Calculated properties

At the r2SCAN level, trigonal CaCu₂Ge₂Sc (space group P3̄m1, No. 164) shows a DOS within ~0.4 eV of E_F of 0.343 states/eV per atom.

At the rMS-RPBEl level, the (010) surface of MnFe4 (space group Fmmm) (7.8 Å film) (remark: doubtful: it includes the strain energy of another functional's geometry) shows a surface formation energy of 2.61 J/m^2.